r2SCAN predicts that AgIrF5 [C2/c] has a crystallographic density Dx of 6.26 g cm⁻³.

r2SCAN predicts that tetragonal ScNi2In2 [P4/nmm] (remark: elastically unstable) has a crystallographic density Dx of 7.19 g cm⁻³.

r2SCAN+rVV10 gives monoclinic Bi3PS3 [P21/m] a crystallographic density Dx of 6.75 g cm⁻³.

In experiments on CdSe (hexagonal, P63mc), the density is 5.68 g/cm³ (single crystal, 293 K). r2SCAN+rVV10 gives tetragonal cadmium(II) selenide [P42/mnm] a crystallographic density Dx of 5.33 g cm⁻³.

r2SCAN gives monoclinic Ni3Pd4Cu [C2/m] a crystallographic density Dx of 10.6 g cm⁻³.

In experiments on NbO2F (cubic, Pm-3m), the density is 4 g/cm³ (298 K). r2SCAN gives orthorhombic niobium dioxide fluoride [Ima2] a crystallographic density Dx of 3.99 g cm⁻³.

r2SCAN+rVV10 gives orthorhombic Ba3Ta2O7 [Cmmm] (remark: elastically unstable) a crystallographic density Dx of 6.70 g cm⁻³.

r2SCAN predicts that tetragonal Sr2Pb2HoCu3O8 [P4/mmm] has a crystallographic density Dx of 7.84 g cm⁻³.

r2SCAN predicts that tetragonal Sr2MgAu4Sn3 [P-4m2] has a crystallographic density Dx of 9.06 g cm⁻³.

r2SCAN predicts that LaCu2Zn2 [I4/mmm] has a crystallographic density Dx of 7.26 g cm⁻³.

r2SCAN gives tetragonal ScPd2Ag [P4/mmm] (remark: elastically unstable) a crystallographic density Dx of 9.07 g cm⁻³.

r2SCAN+rVV10 gives Ag3SbTe4 [C2/m] a crystallographic density Dx of 7.58 g cm⁻³.

r2SCAN predicts that Sr2MgOsO6 [I4/m] has a crystallographic density Dx of 6.61 g cm⁻³.

r2SCAN gives CaLa5Al3 [P63/mcm] a crystallographic density Dx of 4.95 g cm⁻³.

r2SCAN gives trigonal BaIrV2O8 [P-3] a crystallographic density Dx of 5.26 g cm⁻³.

r2SCAN+rVV10 gives monoclinic C2H8AsNO3 [P21] a crystallographic density Dx of 2.11 g cm⁻³.

r2SCAN predicts that hexagonal Cr3AlC2 [P63/mmc] has a crystallographic density Dx of 5.26 g cm⁻³.

r2SCAN gives hexagonal calcium ruthenium trioxide [P6322] a crystallographic density Dx of 4.71 g cm⁻³.

r2SCAN predicts that Y2MgGeO6 [R-3] has a crystallographic density Dx of 5.63 g cm⁻³.

r2SCAN predicts that Y3Sc3IrTe2 [P-62m] has a crystallographic density Dx of 6.37 g cm⁻³.

r2SCAN gives orthorhombic Ba6SrCa [Amm2] (remark: elastically unstable) a crystallographic density Dx of 3.18 g cm⁻³.

r2SCAN+rVV10 predicts that orthorhombic Ba2As [Cmce] (remark: elastically unstable) has a crystallographic density Dx of 3.78 g cm⁻³.

r2SCAN+U+rVV10 gives monoclinic Na2Co(H2P2O7)2·4H2O [P21/m] a crystallographic density Dx of 2.36 g cm⁻³.

r2SCAN+U predicts that monoclinic BaCo2(PO4)2·H2O [C2] has a crystallographic density Dx of 4.09 g cm⁻³.